Simulation summary

the reaction AlH2(Me-amd)* → AlH2* + Me-amd* on Al/Cu-terminated η2-CuAl(001) (axes b < c < a) (Me-amd: N,N'-dimethylacetamidinate) was studied in optB88-vdW//rev-vdW-DF2 (remark: the same calculation in rev-vdW-DF2 missed its lab check), where its barrier height from the adsorbed reactant to the transition state equals 0.44 eV and its TS energy vs. gas-phase reactant equals -2.06 eV.

Within RPBE//rev-vdW-DF2, the reaction Co(CH3CH(CH3)NCHCNCH(CH3)CH3)(iPr-dad)* → Co(iPr-dad)* + CH3CH(CH3)NCHCNCH(CH3)CH3* on Co/Si-terminated CoSi2(110) (iPr-dad: 1,4-diisopropyl-1,4-diazabutadiene) is found to have a barrier height from the adsorbed reactant to the transition state of 1.21 eV.

the reaction CHCCHCHCCH2C* → CCH2CCHCHCC* + H* on Ir(100) was studied in RPBE//rev-vdW-DF2, where its barrier height from the adsorbed reactant to the transition state equals 1.04 eV.

Within RPBE//rev-vdW-DF2, the reaction C2H6* → C2H5* + H* on Sc/Si-terminated ScSi(010) (axes c < a < b) is found to have a barrier height from the adsorbed reactant to the transition state of 1.39 eV and a TS energy vs. gas-phase reactant of 1.46 eV.